Computed values

With LDA, we obtain for TiTa3Co8 (P3m1) (+1.5% uniaxial strain along [0001]) a density of states within about 0.4 eV of the Fermi level of 1.402 states/eV per atom, an energy relative to the unstrained cell of 2.823 meV/atom and a uniaxial stress, positive in tension of 5.427 GPa.
Calculations on hexagonal Sc2InAlO6 (P-6m2) with PBE0 yield a computed smallest direct gap of 5.089 eV.